Calculated properties

Calculations on Pb2HfTiO6 (Amm2) with DFT-PBE (remark: doubtful: it includes the strain energy of another functional's geometry) yield a ΔHf of -2.4 eV per atom.